{"formula": "wurtzite BeO", "case": "F replacing O neighboring F replacing O, in the q = 0 charge state", "xc": "r2SCAN", "remark": "such values missed their lab check, which had only other elements; functionals differ on Be's initial-state shifts", "initial-state Be 1s binding-energy shift from the perfect crystal (one atom 3.0 Å from the defect's centre, the lower in value of 2 sorts there) [eV]": -0.86, "initial-state Be 1s binding-energy shift from the perfect crystal (one atom 3.0 Å from the defect's centre, the higher in value of 2 sorts there) [eV]": 0.18, "initial-state Be 1s binding-energy shift from the perfect crystal (one atom 3.9 Å from the defect's centre) [eV]": -0.46}